First-principles data

optB86b-vdW on r²SCAN geometries run on tantalum heminitride (Ta₂N) [#162], Fe solute, rich limits set by the pure elements or spontaneous vacancies, ignoring other compounds (remark: the same calculation in r2SCAN missed its lab check) finished: activation energy for Ta-vacancy-mediated diffusion at equilibrium under Ta-rich conditions, referenced to the most stable site = 5.37 eV, activation energy for Ta-vacancy-mediated diffusion at equilibrium under N-rich conditions, referenced to the most stable site = 3.82 eV
rev-vdW-DF2//r²SCAN+rVV10 run on beta-Si₃N₄ (0001) surface, 6.0 NH₂/nm² + 6.0 NH/nm², reaction N-H* + HfI4 → N-HfI3* + HI (first ligand exchange), 1.50 nm² cell (remark: r2SCAN+rVV10 missed its lab check on barriers; a lower path may exist) finished: Ea (relative to the adsorbed state) = 0.48 eV
r²SCAN run on zincblende indium monophosphide, P self-interstitial, charge +1, Cs symmetry, local vibrational mode: the 7th highest of 7 found about its light atoms, in a phonon gap (remark: its lab check passed, but had no case like this) finished: harmonic frequency ω = 196 1/cm
ωB97M-V//ωB97X-D3(BJ) run on reactant complex (RC) of the protolysis Ga(CH₃)₂(OH)(g) + H₂O(g) → Ga(CH₃)(OH)₂(g) + CH₄(g), singlet (remark: not checked against measurements) finished: ΔH(298 K) relative to separated reactants = -52.0 kJ mol⁻¹
HSE run on wurtzite ZnO [P63mc], Cu on Zn's site next to a vacancy of Zn, net spin 3 μB at charge 0 and 2 μB at charge -1 (remark: a lower electronic state was found; such values missed their lab check) finished: Franck–Condon relaxation energy in charge state 0 after a vertical transition from charge state -1 = 0.57 eV, Huang–Rhys factor in charge state 0, starting from the geometry of charge state -1 = 18, ħω_eff, charge state q = 0, along the 0/-1 configuration coordinate = 24 meV, Franck–Condon relaxation energy in charge state -1 after a vertical transition from charge state 0 = 0.87 eV, Huang–Rhys factor in charge state -1, starting from the geometry of charge state 0 = 25, ħω_eff, charge state q = -1, along the 0/-1 configuration coordinate = 31 meV
HISS run on V_Ga near the interface of Al₂O₃ with the (110) face of In₀.₅Ga₀.₅As, 1.0 Å into the In0.5Ga0.5As from interface 1, the upper (110) face of In0.5Ga0.5As against Al2O3, at a site bonded to 3 As + 1 O, Fermi level at the VBM of In0.5Ga0.5As, against α-Ga (remark: one site in one model; the defect moves or rebonds away from this site; not converged with the cell's size; a hybrid's energy for a metal is a doubtful reference; not checked against measurements) finished: E_form(q = +3) = 2.11 eV
transition-state theory on rev-vdW-DF2 on r²SCAN+rVV10 geometries run on one S atom on suspended monolayer hexagonal BN with a 21.8° tilt boundary composed of pentagon and heptagon rings that has B–B bonds, the relaxed defect's two sides differ, and one is called the upper (remark: not checked against measurements; bonds of the sheet break open; a lower site may be missing; the atom probably desorbs more easily than it passes; rough, by a factor of ten or more; no tunnelling) finished: log10 of the rate of crossing the barrier through the sheet in s⁻¹, from where it lands from above, 25 °C = -66.5, log10 of the rate of crossing the barrier through the sheet in s⁻¹, from where it lands from above, 400 °C = -22.4
HISS run on Cl occupying the oxygen site in amorphous 10:1:1 In-Ga-Zn oxide (remark: a learned potential made the glass; not checked against measurements; a lower hop is often missed; one hop doesn't show how mobile it is) finished: std. dev. over sites of the minimum single-hop Cl migration energy, charge state +1 = 0.75 eV
PBE0-D3(BJ) on r²SCAN+rVV10 geometries run on hydrogenated amorphous carbon (a-C:H) with 36% H (modelled as C96H54), reaction C=C + HBr → C(Br)-CH of one molecule with one C=C bond, at one 1.34 Å bond picked as typical, with the attacked C bonded to 1 H and 2 C, and the double bond's other C to 3 C at angles of 114° and 123° to the bond (remark: barely checked against measurements; the glass is a bond-switching model; probably about 0.2 eV too low, to judge by coupled cluster on molecules; the highest of 2 saddles) finished: ΔE‡ (relative to the separated gas molecule and glass) = 1.60 eV
PBEsol ΔSCF on r²SCAN geometries run on zincblende gallium(III) antimonide [#216], Sb-site Te, charge +1, atom: Sb with 4 Ga at 2.64 to 2.67 Å, 4.3 Å from the defect (remark: such values missed their lab check, which had only other elements; one k-point can split like atoms by about 0.3 eV) finished: Sb 3d core-level shift relative to the perfect crystal = 0.20 eV
r²SCAN run on isolated graphene monolayer, one impact of a neutral 50 eV Ar atom, incident along the normal, on a line that passes 1.10 Å from C at the top and 1.11 Å from C at the top, slab at 0 K, at the moment of the greatest force on the projectile (remark: not checked against measurements; one trajectory, not a mean) finished: potential energy relative to the slab at rest and the projectile at infinity = 20.89 eV
HSE06 on r²SCAN+rVV10 geometries run on α-PbO₂-type TiO₂ supercell of 16 formula units with 2 Ti replaced by Y and another 1 by W, lowest arrangement found, stress-free, space group P1 (remark: not checked against measurements; the α-PbO2-type cell is partly reconstructed; the α-PbO2-type cell's phonons weren't tested) finished: calculated VBM–CBM gap = 4.20 eV